| compound | case | functional | remark | result |
|---|---|---|---|---|
| gas-phase reaction Ru(dmp)2 → Ru(dmp) + dmp | dmp: 3-dimethylaminopropyl | a collision-limit estimate on CCSD(T)//PBE0-D3(BJ) | not checked against measurements; a ground state's spin is unsure; a large T1 diagnostic | log10 of an upper bound on the high-pressure rate constant in s⁻¹ (200 °C) -22.6; log10 of an upper bound on the high-pressure rate constant in s⁻¹ (300 °C) -14.7; log10 of an upper bound on the high-pressure rate constant in s⁻¹ (400 °C) -9.1 |
| gas-phase reaction Cr(CO)5(py) → Cr(CO)5 + pyridine | py: pyridine | a collision-limit estimate on PBE0-D3(BJ) | not checked against measurements | log10 of an upper bound on the high-pressure rate constant in s⁻¹ (200 °C) 3.8; log10 of an upper bound on the high-pressure rate constant in s⁻¹ (300 °C) 6.5; log10 of an upper bound on the high-pressure rate constant in s⁻¹ (400 °C) 8.4 |
| gas-phase reaction Sb(SH)3 → Sb(SH)2 + SH | - | a collision-limit estimate on ωB97M-V//PBE0-D3(BJ) | not checked against measurements | log10 of an upper bound on the high-pressure rate constant in s⁻¹ (200 °C) -9.7; log10 of an upper bound on the high-pressure rate constant in s⁻¹ (300 °C) -4.9; log10 of an upper bound on the high-pressure rate constant in s⁻¹ (400 °C) -1.6 |
| gas-phase reaction TiCp(NMe2)3 → Ti(NMe2)3 + Cp | - | a collision-limit estimate on r²SCAN-D4//PBE0-D3(BJ) | not checked against measurements | log10 of an upper bound on the high-pressure rate constant in s⁻¹ (200 °C) -15.8; log10 of an upper bound on the high-pressure rate constant in s⁻¹ (300 °C) -9.5; log10 of an upper bound on the high-pressure rate constant in s⁻¹ (400 °C) -5.0 |
| the gas-phase reaction TaH5 → TaH4 + H | - | a collision-limit estimate on r²SCAN-D4//PBE0-D3(BJ) | not checked against measurements | log10 of an upper bound on the high-pressure rate constant in s⁻¹ (200 °C) -13.1; log10 of an upper bound on the high-pressure rate constant in s⁻¹ (300 °C) -8.0; log10 of an upper bound on the high-pressure rate constant in s⁻¹ (400 °C) -4.4 |
| gas-phase reaction MgCp(OEt) → MgCp + OEt | - | a collision-limit estimate on ωB97M(2)//PBE0-D3(BJ) | not checked against measurements | log10 of an upper bound on the high-pressure rate constant in s⁻¹ (200 °C) -24.2; log10 of an upper bound on the high-pressure rate constant in s⁻¹ (300 °C) -16.7; log10 of an upper bound on the high-pressure rate constant in s⁻¹ (400 °C) -11.5 |
| gas-phase reaction PCl2(hmds) → PCl2 + hmds | hmds: bis(trimethylsilyl)amido | a collision-limit estimate on CCSD(T)//PBE0-D3(BJ) | not checked against measurements | log10 of an upper bound on the high-pressure rate constant in s⁻¹ (200 °C) -18.5; log10 of an upper bound on the high-pressure rate constant in s⁻¹ (300 °C) -11.6; log10 of an upper bound on the high-pressure rate constant in s⁻¹ (400 °C) -6.8 |
| gas-phase reaction Zr(OH)3 → Zr(OH)2 + OH | - | a collision-limit estimate on r²SCAN-D4//PBE0-D3(BJ) | not checked against measurements; a ground state's spin is unsure | log10 of an upper bound on the high-pressure rate constant in s⁻¹ (200 °C) -44.0; log10 of an upper bound on the high-pressure rate constant in s⁻¹ (300 °C) -33.5; log10 of an upper bound on the high-pressure rate constant in s⁻¹ (400 °C) -26.1 |
| the gas-phase reaction [Li(OEt)]2 → 2 Li(OEt) | - | a collision-limit estimate on r²SCAN-D4//PBE0-D3(BJ) | not checked against measurements | log10 of an upper bound on the high-pressure rate constant in s⁻¹ (200 °C) -7.5; log10 of an upper bound on the high-pressure rate constant in s⁻¹ (300 °C) -2.9; log10 of an upper bound on the high-pressure rate constant in s⁻¹ (400 °C) 0.4 |
| the gas-phase reaction [Zr(NH2)4]2 → 2 Zr(NH2)4 | - | a collision-limit estimate on PBE0-D3(BJ) | not checked against measurements | log10 of an upper bound on the high-pressure rate constant in s⁻¹ (200 °C) 4.6; log10 of an upper bound on the high-pressure rate constant in s⁻¹ (300 °C) 7.5; log10 of an upper bound on the high-pressure rate constant in s⁻¹ (400 °C) 9.5 |
| gas-phase reaction MgCp2(OH2) → MgCp2 + H2O | - | a collision-limit estimate on ωB97M-V//PBE0-D3(BJ) | not checked against measurements | log10 of an upper bound on the high-pressure rate constant in s⁻¹ (200 °C) 12.9 |
| gas-phase reaction AgCl(C2H4) → AgCl + C2H4 | - | a collision-limit estimate on r²SCAN-D4//PBE0-D3(BJ) | not checked against measurements | log10 of an upper bound on the high-pressure rate constant in s⁻¹ (200 °C) 2.8; log10 of an upper bound on the high-pressure rate constant in s⁻¹ (300 °C) 5.3; log10 of an upper bound on the high-pressure rate constant in s⁻¹ (400 °C) 7.0 |
| gas-phase reaction Zr(nBu)(NMe2)3 → Zr(NMe2)3 + nBu | - | a collision-limit estimate on ωB97M(2)//PBE0-D3(BJ) | not checked against measurements | log10 of an upper bound on the high-pressure rate constant in s⁻¹ (200 °C) -12.3; log10 of an upper bound on the high-pressure rate constant in s⁻¹ (300 °C) -6.6; log10 of an upper bound on the high-pressure rate constant in s⁻¹ (400 °C) -2.6 |
| gas-phase reaction GaCl2(acac) → GaCl2 + acac | acac: acetylacetonato | a collision-limit estimate on ωB97M(2)//PBE0-D3(BJ) | not checked against measurements | log10 of an upper bound on the high-pressure rate constant in s⁻¹ (200 °C) -27.9; log10 of an upper bound on the high-pressure rate constant in s⁻¹ (300 °C) -19.4; log10 of an upper bound on the high-pressure rate constant in s⁻¹ (400 °C) -13.4 |
| the gas-phase reaction SiFCl3 → SiFCl2 + Cl | - | a collision-limit estimate on r²SCAN-D4//PBE0-D3(BJ) | not checked against measurements | log10 of an upper bound on the high-pressure rate constant in s⁻¹ (200 °C) -32.6; log10 of an upper bound on the high-pressure rate constant in s⁻¹ (300 °C) -23.8; log10 of an upper bound on the high-pressure rate constant in s⁻¹ (400 °C) -17.7 |
| gas-phase reaction Cr(guan)3 → Cr(guan)2 + guan | guan: N,N'-diisopropyl-2-dimethylamidoguanidinato | a collision-limit estimate on ωB97M-V//PBE0-D3(BJ) | not checked against measurements | log10 of an upper bound on the high-pressure rate constant in s⁻¹ (200 °C) -6.3; log10 of an upper bound on the high-pressure rate constant in s⁻¹ (300 °C) -1.3; log10 of an upper bound on the high-pressure rate constant in s⁻¹ (400 °C) 2.2 |
| the gas-phase reaction Fe(dmp)2 → Fe(dmp) + dmp | dmp: 3-dimethylaminopropyl | a collision-limit estimate on ωB97M(2)//PBE0-D3(BJ) | not checked against measurements; a ground state's spin is unsure | log10 of an upper bound on the high-pressure rate constant in s⁻¹ (200 °C) -14.7; log10 of an upper bound on the high-pressure rate constant in s⁻¹ (300 °C) -8.4; log10 of an upper bound on the high-pressure rate constant in s⁻¹ (400 °C) -3.9 |
| gas-phase reaction SnMe3(NH2) → SnMe3 + NH2 | - | a collision-limit estimate on ωB97M(2)//PBE0-D3(BJ) | not checked against measurements | log10 of an upper bound on the high-pressure rate constant in s⁻¹ (200 °C) -18.7; log10 of an upper bound on the high-pressure rate constant in s⁻¹ (300 °C) -12.4; log10 of an upper bound on the high-pressure rate constant in s⁻¹ (400 °C) -7.9 |
| gas-phase reaction BH2(NEtMe) → BH(NEtMe) + H | - | a collision-limit estimate on CCSD(T)//PBE0-D3(BJ) | not checked against measurements | log10 of an upper bound on the high-pressure rate constant in s⁻¹ (200 °C) -32.1; log10 of an upper bound on the high-pressure rate constant in s⁻¹ (300 °C) -23.5; log10 of an upper bound on the high-pressure rate constant in s⁻¹ (400 °C) -17.5 |
| gas-phase reaction SnH2(OMe2) → SnH2 + Me2O | - | a collision-limit estimate on CCSD(T)//PBE0-D3(BJ) | not checked against measurements | log10 of an upper bound on the high-pressure rate constant in s⁻¹ (200 °C) 9.6; log10 of an upper bound on the high-pressure rate constant in s⁻¹ (300 °C) 10.8; log10 of an upper bound on the high-pressure rate constant in s⁻¹ (400 °C) 11.6 |
| gas-phase reaction CH2I2 → CH2I + I | - | a collision-limit estimate on ωB97M-V//PBE0-D3(BJ) | not checked against measurements | log10 of an upper bound on the high-pressure rate constant in s⁻¹ (200 °C) -5.4; log10 of an upper bound on the high-pressure rate constant in s⁻¹ (300 °C) -1.5; log10 of an upper bound on the high-pressure rate constant in s⁻¹ (400 °C) 1.2 |
| the gas-phase reaction Sc(Me-amd)3 → Sc(Me-amd)2 + Me-amd | Me-amd: N,N'-dimethylacetamidinato | a collision-limit estimate on r²SCAN-D4//PBE0-D3(BJ) | not checked against measurements | log10 of an upper bound on the high-pressure rate constant in s⁻¹ (200 °C) -27.0; log10 of an upper bound on the high-pressure rate constant in s⁻¹ (300 °C) -18.7; log10 of an upper bound on the high-pressure rate constant in s⁻¹ (400 °C) -12.8 |
| gas-phase reaction YBr → Y + Br | - | a collision-limit estimate on r²SCAN-D4//PBE0-D3(BJ) | not checked against measurements | log10 of an upper bound on the high-pressure rate constant in s⁻¹ (200 °C) -33.9; log10 of an upper bound on the high-pressure rate constant in s⁻¹ (300 °C) -25.4; log10 of an upper bound on the high-pressure rate constant in s⁻¹ (400 °C) -19.4 |
| the gas-phase reaction [La(iBu)3]2 → 2 La(iBu)3 | - | a collision-limit estimate on r²SCAN-D4//PBE0-D3(BJ) | not checked against measurements | log10 of an upper bound on the high-pressure rate constant in s⁻¹ (200 °C) 2.5; log10 of an upper bound on the high-pressure rate constant in s⁻¹ (300 °C) 5.5; log10 of an upper bound on the high-pressure rate constant in s⁻¹ (400 °C) 7.6 |